First-principles data

formula; space group; system; method; magnetic moment on the Cd atom [μ_B]
Ni; Fm3̄m, No. 225; Cd impurity on the (111) surface, unreconstructed (557) slab with close-packed, square-faceted steps and 12.0 Å terraces, Cd incorporated into the step edge on Ni lattice sites at 7.3 Å intervals; PBEsol; 0.0